LaZnAl(100) (Imm2), 4.6 Å film; HSEsol+SOC (remark: doubtful: it includes the strain energy of another functional's geometry); specific surface energy: 1.27 J/m²
PbCO2Cl(110) (C2/m), 4.1 Å film; DFT-HSE06; specific surface energy: 0.09 J/m²
Al3B2As5(11-20) (R3m), 3.7 Å film; rev-vdW-DF2 (remark: doubtful: it includes the strain energy of another functional's geometry); specific surface energy: 0.60 J/m²
Ti10Sn7(10-11) (P-31m), 8.7 Å film; HISS (remark: doubtful: it includes the strain energy of another functional's geometry); specific surface energy: 1.48 J/m²
Mg3La3Ir2Au (P-62m), (10-10) surface, 13.1 Å film; PET-OMAD-S (machine-learned potential); specific surface energy: 0.97 J/m²
SrMg2O3(010) (Immm), 6.2 Å film; PBEsol+D3 (remark: doubtful: it includes the strain energy of another functional's geometry); specific surface energy: 1.43 J/m²
Tl4InBr5 (I4/m), (110) surface, 22.0 Å film; r²SCAN+SOC (remark: doubtful: it includes the strain energy of another functional's geometry); specific surface energy: 0.11 J/m²
beta-PtO2(100), 13.4 Å film; DFT-HSE06 (remark: doubtful: it includes the strain energy of another functional's geometry); specific surface energy: 2.14 J/m²
W3Mo4(110) (C2/m), 12.9 Å film; MACE-MPA-0 (machine-learned potential); specific surface energy: 3.20 J/m²
Ca4Mg(001) (I4/m), 10.0 Å film; DFT-HSE06 (remark: doubtful: it includes the strain energy of another functional's geometry); specific surface energy: 0.54 J/m²
Ti8Nb(110) (I4/mmm), 6.1 Å film; DFT-PBEsol; specific surface energy: 1.83 J/m²
Y2Ta2C3(001) (C2/m), 16.3 Å film; r²SCAN+D3(BJ) (remark: doubtful: it includes the strain energy of another functional's geometry); specific surface energy: 2.16 J/m²
Y4SiAs2Se(100) (I-4m2), 11.5 Å film; DFT-PBEsol; specific surface energy: 0.78 J/m²
LaCuGe2(001) (Cmcm), 6.3 Å film; PET-MAD-S 1.6 (machine-learned potential); specific surface energy: 0.97 J/m²
Cu3In(0001) (P63/mmc), 10.7 Å film; PBEsol+D3(BJ) (remark: doubtful: it includes the strain energy of another functional's geometry); specific surface energy: 2.04 J/m²
Y5PtAu4(110) (P4/mmm), 7.5 Å film; DFT-r2SCAN; specific surface energy: 1.10 J/m²